First-principles data

r2SCAN+rVV10 gives WOCl4 (I4) an electron density of states mass of 3.0 m_e, an effective density of conduction states at 300 K of 1.3e+20 per cm³, a distance to the next conduction band of 0.49 eV, a hole mass of 10 m_e, a hole density of states mass of 18 m_e and an effective density of valence states at 300 K of 1.9e+21 per cm³.
DFT (r2SCAN) predicts that La4Si7 (C222_1) has a mean Bader basin volume (La) of 22.9 Å³ and a mean Bader basin volume (Si) of 23.4 Å³.
DFT (r2SCAN) gives MnCaOS (P6_3mc) a distance to the next valence band of its spin of 0.00 eV.
DFT (r2SCAN) predicts that InAg2Sr (Pnma) has a field gradient Vzz (Sr) of 2.58 ×10²¹ V/m², a field gradient's asymmetry (Sr) of 0.24, a quadrupole coupling size (Sr) of 19.0 MHz, a highest NQR line (Sr) of 3.16 MHz, a field gradient Vzz (Ag) of 9.94 ×10²¹ V/m² and a field gradient's asymmetry (Ag) of 0.98.
DFT (r2SCAN) gives Ga12Cu6Ca (R-3m) a resistivity times mean free path along worst axis of 22.8 ×10⁻¹⁶ Ω m².
DFT (r2SCAN) gives Zn5Cu3La2 (P-4m2) an electrons per atom (filled shells, La 5d) of 2.7, a band centre from the Fermi level (filled shells, La 5d) of -2.13 eV, an electrons per atom (filled shells, La 4f) of 0.2, a band centre from the Fermi level (filled shells, La 4f) of -1.55 eV, an electrons per atom (filled shells, Cu 3d) of 9.8 and a band centre from the Fermi level (filled shells, Cu 3d) of -3.11 eV.
r2SCAN+rVV10 shifted to the HSE06 gap predicts that C7H12O4 (C2) has a refractive index at long wavelengths of 1.56, an electronic permittivity of 2.44, a refractive index at 589 nm of 1.57, a birefringence at long wavelengths of 0.041, a birefringence at 589 nm of 0.042 and a Abbe number of 70.
DFT (r2SCAN) gives MgCoZn11 (C2/m) an elastic constant (C11) of 130 GPa, an elastic constant (C12) of 64.2 GPa, an elastic constant (C13) of 67.4 GPa, an elastic constant (C22) of 120 GPa, an elastic constant (C23) of 84.8 GPa and an elastic constant (C33) of 143 GPa.
DFT (r2SCAN) predicts that OsKOF4 (C2/m) has a gap slope with pressure of -37.2 meV/GPa, a computed gap slope with log volume of 0.88 eV, a computed least direct gap slope with log volume of 0.44 eV, a log moment slope with log volume of 0.08 and a hydrostatic bulk modulus of 23.7 GPa.
DFT (r2SCAN) gives In6ScCa5 (Immm) a plasma frequency of 4.11 eV, a rms Fermi velocity of 6.50 ×10⁵ m/s, a resistivity times mean free path of 20.2 ×10⁻¹⁶ Ω m², a lowest plasma frequency of 3.94 eV, a highest plasma frequency of 4.37 eV and a resistivity times mean free path along best axis of 18.6 ×10⁻¹⁶ Ω m².
DFT (r2SCAN) gives CuNi2Co (R3m) a shear modulus of 84.7 GPa, a Young's modulus of 223 GPa, a Poisson ratio of 0.32, a density of 9.23 g/cm³, a hydrostatic bulk modulus of 204 GPa and a universal anisotropy index of 0.72.
DFT (r2SCAN) predicts that Al2HfSc9 (P4/mmm) has a net moment of 0.0 μB per atom.